DFT results

| compound | space group | theory | remark | excess enthalpy over a mechanical mixture of P-3m1 Li2BaSrBi2 and P-3m1 Li2BaCaBi2 [meV per atom] |
|---|---|---|---|---|
| Li4Ba2SrCaBi4 | C2/m | r2SCAN+D3(BJ) | doubtful: it includes the strain energy of another functional's geometry | 6.039 |